Formula & System & Functional & Remark & Result \\
\hline
excess helium atom in a-Ti35Si22N43 & in one cell, at the most stable site, with nearby atoms N 2.62, N 2.73, Si 2.91, Ti 3.01, Ti 3.07, Ti 3.52, Ti 3.65 Å away, without zero-point energy & PBEsol on rescaled r2SCAN geometries & not checked against measurements; a lowest site has an imaginary mode, so a lower one may exist; a learned potential made the glass & solution energy at the most stable site (per atom, from He gas) 0.16 eV \\
excess hydrogen atom in a-W36Si14N50 & averaged over structural models, ZPE neglected & r²SCAN & not checked against measurements; a site's energy may be too low, if the glass itself settled; a learned potential made the glass & solution energy at the most stable site (per atom, from H2 gas) -0.53 eV \\
excess carbon atom in a-Ta4N5 & averaged over structural models, ZPE neglected & RPBE on rescaled r2SCAN geometries & not checked against measurements; a most stable site has a host atom moved to another place, and a lower one may have been missed; a cell of the glass isn't fully settled; a learned potential made the glass & solution energy at the most stable site (per atom, from diamond) -0.60 eV \\
an extra Cl atom in amorphous Ti35Al15N50 & mean over cells, without zero-point energy & r²SCAN & not checked against measurements; the glass itself settled at a site, which makes this unsure; a cell of the glass isn't fully settled; a most stable site has a host atom moved to another place, and a lower one may have been missed; a site's energy may be too low, if the glass itself settled; a learned potential made the glass & solution energy at the most stable site (per atom, from Cl2 gas) -1.84 eV \\